Computed values

r2SCAN meta-GGA gives Al3 Hf1 Ru4 [Pmmm, no. 47] a Vzz(Hf) of -6.05 ×10²¹ V/m², a η of the EFG at Hf of 0.88, an absolute value of eQV_zz/h at the hafnium nucleus of 493 MHz and a highest Hf NQR frequency of 96.9 MHz. r²SCAN+rVV10 predicts that Br6 Rb2 Se1 [Fm-3m, no. 225] has a Vzz(Rb) of 0.00 ×10²¹ V/m², a Vzz(Se) of 0.00 ×10²¹ V/m², a Vzz(Br) of 47.0 ×10²¹ V/m², a η of the EFG at Br of 0.00, an absolute value of eQV_zz/h at the bromine nucleus of 351 MHz and a highest Br NQR frequency of 175 MHz.